{"compound": "reaction SiH3CH3* → CH3* + SiH3* on Ni/Si-terminated NiSi(111) precovered with 1.9 Me-amd per nm²", "system": "1.54 nm² cell, Me-amd: N,N'-dimethylacetamidinate", "method": "rev-vdW-DF2", "remark": "this method missed its lab check on clean surfaces' barriers; the layer rearranges into a higher form than its reference, and a lower one may exist; the barrier may be too high, as the path starts above the reactants' lowest state; the search may have missed a lower arrangement of the layer; only an estimate, as no saddle converged", "reverse activation energy relative to the separately adsorbed products [eV]": 2.43}
{"compound": "pristine monoclinic ZrO2(-111)", "system": "surface O atom (bonded to 2 Zr, and to B of the adsorbate; level with the adsorbate-free surface's top heavy atom) beside intact adsorbed BCl3, coverage 0.75 per nm²", "method": "r2SCAN+rVV10", "shortest O–Zr bond length [Å]": 2.12, "maximum bond distance r_max(O–Zr) [Å]": 2.21, "r(O_surf–B_ads) [Å]": 1.37}
{"compound": "monoclinic Ga2O3", "system": "S dopant on an O site adjacent to an O self-interstitial, charge 0, at a 3-fold site of O, Cs symmetry", "method": "HSE06 at r2SCAN's lattice", "O–S bond length at the defect [Å]": 1.541}
{"compound": "aqueous Si-O scission with H3PO4 as the etching species (Si(OH)2F-OSi(OH)3 cluster for SiO2)", "system": "4 further explicit waters, etchant at 1 mol/L, associative path", "method": "ωB97M-V/SMD//B3LYP-D4", "remark": "this method missed its lab check", "contribution of the gas-phase electronic energy to Δ‡G at T = 25 °C [kJ mol⁻¹]": -59.4, "continuum solvation contribution to ΔG‡ at 25 °C [kJ mol⁻¹]": 42.6, "ZPE part of the Gibbs barrier (25 °C) [kJ mol⁻¹]": 9.8, "thermal enthalpy term ΔH‡_therm of the Gibbs energy of activation at 25 °C [kJ mol⁻¹]": -8.9, "entropic component of the activation free energy (−TΔS, 25 °C) [kJ mol⁻¹]": 77.5}
{"compound": "CdTe", "space_group": "F-43m", "system": "substitutional N on the Te site at the Te-core 30° Shockley partial, Burgers vector 1/6⟨112⟩, line along ⟨110⟩, glide plane (111), lowest core structure found, one defect per 18.5 Å of line", "method": "HSE06 on r2SCAN geometries", "remark": "the same calculation in r2SCAN missed its lab check in Si; includes the potential of a charged line, which depends on the cell", "E_b to the dislocation (E_b > 0 attractive), E_F − E_VBM = 0.82 eV [eV]": 0.56, "E_b to the dislocation (E_b > 0 attractive), E_F − E_VBM = 1.46 eV [eV]": -0.11}
{"compound": "NbC", "space_group": "Fm-3m", "system": "in tension along [100], other stresses relaxed", "method": "DFT-PBEsol", "remark": "past the first instability in r2SCAN", "true tensile stress at 22.5% strain [GPa]": 40.9}
{"compound": "amorphous InGaZnO4 surface model (OH coverage = 6.9 nm⁻²)", "system": "band of the bend of OH bonded to In and Zn (the higher in wavenumber of 2 such; one mode per cell) at the reacting site after the step O-H* + O-SiH2(NHtBu)* → (O)2SiH2* + tBuNH2 (earlier: SiH2(NHtBu)2 binds at O-H and loses NHtBu as tBuNH2), 1.2 nm² cell", "method": "r2SCAN+rVV10", "remark": "such values missed their lab check in r2SCAN+rVV10; one small patch, and a learned potential made the glass; the product may have lower forms", "ν̃_harm [cm^-1]": 839, "harmonic freq. (deuterated, H → D) [cm^-1]": 624}
{"compound": "amorphous In-Ga-Zn oxide (In:Ga:Zn = 2:1:2)", "system": "Ga atom (with a share of the trapped electrons; neighbours O at 1.92, 1.94 and 2.01 Å; nearest metal Zn at 2.49 Å; 1.58 Å from the defect) at an O vacancy (charge 0; the missing O was bonded to 2 In, 1 Ga and 1 Zn; nearest metals Zn at 1.5 Å, Ga at 1.6 Å, In at 2.7 Å, In at 2.7 Å and Zn at 3.2 Å)", "method": "DFT-r2SCAN", "remark": "a learned potential made the glass", "number of s electrons gained within the atom's sphere on introducing the defect": 0.10}
{"compound": "TaN", "space_group": "P-6m2", "system": "Ar migration by the interstitial mechanism, at rest Ar takes a site of N and pushes that atom out, in the slowest direction, within the (001) plane", "method": "RPBE + harmonic transition-state theory on rescaled r2SCAN geometries and vibrations", "remark": "not checked against measurements; the small cell strains the interstitial, raising its energy; a lower, broken-up form of the interstitial isn't counted; the small cell strains the saddle, raising its energy; a lower path may have been missed; most of the impurity would be trapped at vacancies, so a measured diffusivity would be lower; reaching this path from the most stable site may cost more", "log10 diffusivity (m²/s, T = 100 °C)": -44.4, "log10 diffusivity (m²/s, T = 400 °C)": -27.6, "log10 diffusivity (m²/s, T = 800 °C)": -19.9, "apparent activation energy of the diffusion coefficient at 400 °C [eV]": 2.78, "common logarithm of the diffusion frequency factor D₀ in m²/s at 400 °C": -6.8}
{"compound": "H/Si(110) (initially one H atop each surface Si) with 4.8 × 10¹⁴ cm⁻² of added HF", "system": "recoil ejection of F from the surface, kick along the outward normal to the F atom, which has 1 F-Si bond to the surface and is outermost, 1.25 nm² cell at 0 K", "method": "RPBE on r2SCAN geometries", "remark": "the same calculation in r2SCAN missed its lab check on differences between elements' cohesive energies", "unrelaxed removal energy of neutral F (all atoms fixed) [eV]": 6.37}
{"compound": "AlH(CH3)2* → AlH(CH3)* + CH3* over IrAl(110) terminated by Al and Ir, CH3 precoverage 7.8 nm⁻²", "system": "1.02 nm² cell", "method": "harmonic transition-state theory on RPBE//rev-vdW-DF2", "remark": "an adsorbed state may be short-lived; the saddle has no imaginary mode on a rigid slab; the surface itself rearranges; the layer rearranges into a higher form than its reference, and a lower one may exist; the reactant is unbound in this method, so this means little", "log10 k_fwd (s⁻¹) at 200 °C": -17.7, "log10 k_fwd (s⁻¹) at 300 °C": -12.8, "log10 k_fwd (s⁻¹) at 400 °C": -9.4}
{"compound": "(10-14) facet of MnCl2", "system": "reaction Mn(THF)* + 2 Cl* → Mn vacancy + MnCl2(THF)(g) at a top Mn atom (originally bonded to 5 Cl), 1.58 nm² cell", "method": "rev-vdW-DF2//r2SCAN+rVV10", "remark": "not checked against measurements", "etch product desorption energy [eV]": 2.32}
{"compound": "amorphous mixed oxide of indium, gallium and zinc in the atomic proportions 3:2:1", "system": "O atom (bonded to 2 In and 1 Ga; 3.06 Å from the defect) at interstitial H (charge -1; as H on metal; nearest metals In at 1.8 Å, Ga at 2.4 Å, Ga at 2.9 Å, In at 2.9 Å and Zn at 3.0 Å)", "method": "LAK on r2SCAN geometries", "remark": "such values missed their lab check; a learned potential made the glass; usually not the lowest form at this charge", "electric quadrupole coupling constant C_Q of the O-17 nucleus [MHz]": 4.40}
{"compound": "amorphous mixed oxide of indium, gallium and zinc in the atomic proportions 2:1:3", "system": "O atom (of a hydroxyl; neighbours Zn at 2.10 Å (which has 4 O), In at 2.24 Å (6 O), In at 2.30 Å (6 O); H at 0.984 Å; 0.98 Å from the defect) at interstitial H (charge +1; as a hydroxyl; nearest metals Zn at 2.4 Å, Zn at 2.4 Å, In at 2.5 Å, In at 2.6 Å and In at 2.7 Å), 1 eV broadening, energy scale calibrated to ZnO's measured peak", "method": "r2SCAN with half a core hole", "remark": "such values missed their lab check; a learned potential made the glass", "O K-edge absorption threshold (taken at a cross-section of 0.25 Mb) [eV]": 533.50, "centroid energy of the O K-edge absorption spectrum between 528 and 548 eV [eV]": 539.80, "O K-edge XAS peak position (1st of 2 peaks) [eV]": 535.6, "energy position of oxygen K-edge XANES peak 2 of 2 [eV]": 538.3}
{"compound": "water attack on cluster-modeled SiO2 (SiF3-OSi(OH)F2) with Si-O bond rupture in aqueous solution", "system": "3 further explicit waters, in pure water, associative path", "method": "ωB97M-V/SMD//B3LYP-D4", "remark": "this method missed its lab check", "relative free energy of the product complex (PC) at 25 °C, with the sum of the isolated reactants set to zero [kJ mol⁻¹]": -0.1}
{"compound": "pristine monoclinic HfO2(001)", "system": "surface Hf atom (bonded to 6 O, and to N of the adsorbate; 1.0 Å below the adsorbate-free surface's top heavy atom) beside intact adsorbed N2H4, coverage 0.95 per nm²", "method": "r2SCAN+rVV10", "remark": "the surface is metastable, as it has a lower form", "shortest Hf–O bond length [Å]": 2.02, "maximum bond distance r_max(Hf–O) [Å]": 2.80, "r(Hf_surf–N_ads) [Å]": 2.40}
{"compound": "Mg interface diffusion at the Rh(111) ∥ α-Al2O3(0001) CSL interface (Al-terminated)", "system": "matched at 3:1 surface cells, rotated by 30°, Al2O3 strained by -2.2% and -2.2%", "method": "DFT-r2SCAN", "remark": "this method missed its lab check; an idealized interface; the cell's two interfaces act on each other across the thin layer", "Arrhenius activation energy for diffusion along [-101], including any point-defect formation term [eV]": 1.70, "Arrhenius activation energy for diffusion along [1-21], including any point-defect formation term [eV]": 1.70, "activation energy in the easiest direction minus the bulk value [eV]": -1.89, "activation energy of the triple product sδD_gb minus that of bulk diffusion (easiest direction) [eV]": -2.37}
{"compound": "amorphous In-Zn oxide (In:Zn = 1:5)", "system": "O atom (neighbours Zn at 1.92 Å (which has 4 O), Zn at 1.93 Å (4 O), Zn at 1.98 Å (4 O), Zn at 2.11 Å (5 O)), defect-free, quenched sample 6, 1 eV broadening, energy scale calibrated to ZnO's measured peak", "method": "r2SCAN with half a core hole", "remark": "not checked against measurements; a learned potential made the glass", "O K-edge σ_abs at peak 1 of 4 [Mb]": 0.89, "oxygen K-edge photoabsorption cross section at peak 2 of 4 [Mb]": 0.98, "O K-edge XANES intensity at the top of peak 3 of 4 (as a cross section) [Mb]": 0.81, "O K-edge absorption cross section at the 4th of 4 peaks [Mb]": 0.45}
{"compound": "a shorted capacitor of polar (Pca21) ZrO2 (001) between W(110) electrodes", "system": "8 cation planes thick, bcc W strained to fit the film, abrupt single-domain model, polarization counted from cubic fluorite, with 1/2 N added for each outermost cation at its top interface, at the bottom electrode", "method": "PBEsol with a finer k-mesh on r2SCAN+rVV10 geometries", "remark": "the same calculation in r2SCAN+rVV10 missed its lab check; includes any change in the interface's bonding", "ΔΦ_B for electrons (P away from electrode − P toward electrode) [eV]": -0.34}
{"compound": "α-cristobalite SiO2(101) surface with 4.9 single silanol groups per nm²", "system": "Ta atom (bonded to 5 O, and to O of the surface) of intact adsorbed Ta(OMe)5, coverage 0.61 per nm²", "method": "r2SCAN on r2SCAN+rVV10 geometries", "Bader effective charge of tantalum in the ground state [e]": 2.91, "Bader charge of Ta with the core hole (hole charge included) [e]": 2.77, "Bader electrons gained by the adsorbate upon core-hole creation (overestimates the charge transfer)": 0.10}
{"compound": "bare (0001) β-Si3N4", "system": "C atom (in C12H9Co2O6; bonded to O and Co, and to N of the surface; one of 2 alike) of reacted dicobalt hexacarbonyl tert-butylacetylene (split into C12H9Co2O6 (on N and Si) and H (on N)), coverage 0.67 per nm²", "method": "r2SCAN ΔSCF on r2SCAN+rVV10 geometries", "remark": "its lab check passed, but had no case like this; the surface is metastable, as it has a lower form; other products may be lower; less sure, as electrons probably drifted into a level that the hole pulls down", "E_B(C 1s) (adsorbate-free surface E_vac = 0, calibrated to one experimental line) [eV]": 292.26}
{"compound": "initially bare monoclinic WO3(001), after adsorbing 0.9 HF per nm²", "system": "1.08 nm² cell", "method": "r2SCAN+rVV10", "remark": "from a provisional projection", "back-bond strength as mean ICOHP before modification, W–O bonds that stay intact at surface W bonding to 1 added F [eV]": -7.78, "⟨ICOHP⟩ of intact W–O backbonds, after modification, surface W with 1 added F [eV]": -7.68}
{"compound": "amorphous mixed oxide of indium, gallium and zinc in the atomic proportions 1:3:2", "system": "Zn atom (bonded to 4 O; 3.81 Å from the defect) (the higher in shift of 2 such) at an O vacancy (charge 0; the missing O was bonded to 2 Ga and 1 Zn; nearest metals Ga at 1.5 Å, Ga at 1.6 Å, Zn at 1.9 Å, Ga at 3.5 Å and Zn at 3.5 Å)", "method": "DFT-r2SCAN", "remark": "not checked against measurements; a learned potential made the glass; with the core hole its sign may differ", "initial-state Zn 1s core-level binding energy shift relative to the Zn average in the defect-free film [eV]": 0.18, "Zn 1s binding energy shift without final-state effects, relative to the same atom in the absence of the defect [eV]": 0.09}
{"compound": "polar orthorhombic ZrO2 with Ti substituting for 12.5% of the cations", "system": "clamped to the polar phase's (001) plane at -2% biaxial strain, in its own lowest orientation, one quasi-random Zr28Ti4O64 cell", "method": "HSE06 on r2SCAN+rVV10 geometries", "remark": "not checked against measurements", "energy relative to the polar o-phase (Pca2_1) film [meV per formula unit]": -16.7}